Calculated properties

Within dielectric-dependent range-separated hybrid r²SCAN, Mo on Se's site beside a vacancy of Se in the same plane in free-standing monolayer 2H-MoSe2 is found to have a thermodynamically stable charge state with the Fermi level at mid-gap of 0.00 e, a highest thermodynamically stable charge state of 1 e and a stable charge state, min. of -1 e.

free-standing monolayer 2H-WS2 with Cl replacing S next to a vacancy of S in the opposite S plane was studied in rev-vdW-DF2, where its thermodynamically stable charge state with the Fermi level at mid-gap equals 0.00 e.

Ag_S in free-standing monolayer 2H-MoS2 was studied in hybrid DFT (HSE06), where its thermodynamically stable charge state with the Fermi level at mid-gap equals 0.00 e, its highest thermodynamically stable charge state equals 1 e and its stable charge state, min. equals -1 e.

Nb on W's site beside a vacancy of Se in free-standing monolayer 2H-WSe2 was studied in rev-vdW-DF2, where its thermodynamically stable charge state with the Fermi level at mid-gap equals -1 e.

Within hybrid DFT (HSE06), Ag on B's site in free-standing monolayer h-BN is found to have a thermodynamically stable charge state with the Fermi level at mid-gap of 0.00 e, a highest thermodynamically stable charge state of 0.00 e and a stable charge state, min. of -1 e.

Within rev-vdW-DF2, Os_Mo in free-standing monolayer 2H-MoTe2 is found to have a thermodynamically stable charge state with the Fermi level at mid-gap of 0.00 e.

an extra Se atom at an interstitial site inside free-standing monolayer GaSe was studied in dielectric-dependent range-separated hybrid r²SCAN (remark: a charge is only barely stable), where its thermodynamically stable charge state with the Fermi level at mid-gap equals 0.00 e, its highest thermodynamically stable charge state equals 1 e and its stable charge state, min. equals -2 e.

N on S's site in free-standing monolayer SnS (puckered) was studied in r²SCAN+rVV10, where its thermodynamically stable charge state with the Fermi level at mid-gap equals -1 e.

S-site As in free-standing GaS single layer was studied in rev-vdW-DF2, where its thermodynamically stable charge state with the Fermi level at mid-gap equals -1 e.

Hf-substitutional Mn in freestanding ML 1T-HfS2 was studied in r²SCAN+rVV10, where its thermodynamically stable charge state with the Fermi level at mid-gap equals 0.00 e.

an adatom of H on the S face on free-standing monolayer MoSSe (Janus 2H) was studied in rev-vdW-DF2, where its thermodynamically stable charge state with the Fermi level at mid-gap equals 1 e.